Computed values

The (110) facet of zinc-blende BP (space group F-43m) (film 6.4 angstroms in thickness) was studied in r2SCAN+D3(BJ), where its electron affinity χ equals 5.10 eV.